Ti2IrSi2 (titanium iridium silicide) (space group Immm); DFT (PBEsol); formation energy from the elements -0.9 eV/atom
SrYSi (strontium yttrium silicide) (space group P4/nmm); MS-B86bl; mean density of states in a window of roughly ±0.2 eV centred on EF 1.001 states/eV per atom
Ga4InAs2Sb3 (space group Imm2); DFT (PBEsol); calculated band gap 0.0 eV
Nb-V-Al compound NbV2Al3 (space group C2/m); DFT (PBEsol); cell volume per atom 15 Å^3/atom
B2AsP (space group R3m), superlattice, 2/2 stacking; DFT-LDA; calculated band gap 1.0 eV
Ta-Cr-Mn compound TaCr2Mn (space group F-43m), under biaxial strain of -1.2% in the (111) plane; PET-OMat-S (machine-learned potential) (remark: without LO-TO splitting); ω_max(Γ) 288 cm^-1
YLu2F3Br6 (space group C2/m); HSE06+D3(BJ); lowest optical phonon frequency at Γ (imaginary shown as negative) 40.77 cm^-1
YSH (space group P63/mmc); DFT-LDA (remark: without LO-TO splitting); ω_max(Γ) 1260 cm^-1
YIr4In (space group F-43m); PET-OMat-S (machine-learned potential); Hill shear modulus 39.54 GPa; polycrystalline Young's modulus (Hill) 111.3 GPa; C11 219.0 GPa; C12 190.1 GPa; C44 75.40 GPa; Poisson's ratio (Voigt–Reuss–Hill average) 0.407
CaHfN2 (calcium hafnium nitride) (space group I-42d); MACE-MPA-0+D3(BJ) (machine-learned potential) (remark: doubtful: it relaxed to a cell whose proportions differ from the given one's by over 8%; without LO-TO splitting); ω_max(Γ) 689 cm^-1
W2Mo2GeSi7 (space group P4mm); SOGGA11; formation energy from the elements -0.2 eV/atom
LiYRhSb (lithium yttrium rhodium antimonide) (space group F-43m); DFT (PBEsol); formation energy from the elements -0.9 eV/atom
Ta2VPt (space group P4/mmm); r2SCAN+SOC; cell volume per atom 16 Å^3/atom
Sr-Pt-Hg compound SrPt2Hg3 (space group P6/mmm); DFT (PBEsol); density 13.58 g/cc; avg. NN distance rNN 2.876 angstrom; a 5.915 angstrom; lattice parameter c 4.357 angstrom; avg. NN distance at the Hg site (8 neighbors) 2.863 angstrom
SrBa3Si2S8 (space group C2); DFT (PBEsol); cell volume per atom 27 Å^3/atom
Zn4BeSeTe4 (space group Imm2), under biaxial strain of +1.5% in the (001) plane; DFT (PBEsol); cell volume per atom 26 Å^3/atom